crystal & space group & case & method & remark & result \\
\hline
Ge3 Si5 Ta2 Ti2 & #5 & In dopant on a Si site (InSi) (next to 4 Ge, 5 Si, 3 Ta and 2 Ti), 1 in 10 & DFT-PBEsol & - & electronic density of states near the Fermi level (within about 0.4 eV) 0.294 states/eV per atom \\
Co1 Fe1 Si1 & #189 & Ni dopant on a Co site (NiCo), 1 in 9 & PBEsol+DMFT & - & largest paramagnetic-state d-shell local moment at long times 1.718 μ_B; largest instantaneous d-shell magnetic moment 2.228 μ_B \\
Cs1 Sb1 Sn1 & #12 & - & DFT-r2SCAN & - & a-axis lattice constant 15.06 angstrom; lattice parameter b 4.444 angstrom; c 8.708 angstrom; calculated density 4.925 g cm⁻³; mean nearest-neighbour distance 3.272 angstrom; interaxial angle β in the conventional cell 120.2 deg \\
pyrochlore gadolinium iridate & - & neutral interstitial O (O_i), 44-atom cell & DFT-PBEsol & - & max. displacement of host atoms 1.484 angstrom \\
CaCo4As2 & - & (100) film, about 14 Å thick (on the ordered crystal's own axes) & PBEsol+DMFT & - & largest paramagnetic-state d-shell local moment at long times 0.855 μ_B; largest instantaneous d-shell magnetic moment 1.582 μ_B; mass enhancement m*/m 1.804 \\
Al3 As3 B1 P1 & #8 & - & DFT-r2SCAN & - & mean atomic volume 19.8 Å^3/atom \\
Ca2 Ni1 Rh3 & #166 & neutral interstitial C (C_i), 24-atom cell, from the pure elements & MACE-MPA-0 (machine-learned potential) & doubtful: the cell, or its vacuum, may be too small for this result & formation energy 0.54 eV \\
O1 Te1 Zr1 & #129 & atomically thin sheet, 1 layer & HSE06+D3 & - & average electron effective mass 1.12 mₑ \\